Computed values

triclinic C₂₂H₁₂Se₄ (P1̄, no. 2) / r²SCAN+D3(BJ) (remark: doubtful) / directional harmonic mean hole mass ⟨1/m_h*⟩⁻¹: 2.341 m_e